Simulation summary

porous carbon-doped oxide (SiCOH) with a methyl-to-silicon ratio of 2:3 (Si27C18O45H54 supercell), reaction Si-CH3 + H2S → Si-SH + CH4 of one molecule with one Si-CH3 bond, at one 1.84 Å bond picked for a low product, with the attacked Si bonded to 3 O and 1 C, and the leaving C to 3 H and 1 Si at angles of 109°, 111° and 113° to the bond | r²SCAN on r²SCAN+rVV10 geometries (remark: not checked against measurements; the glass is a bond-switching model) | E(pre-reaction complex) − E(empty glass) − E(free molecule): -0.17 eV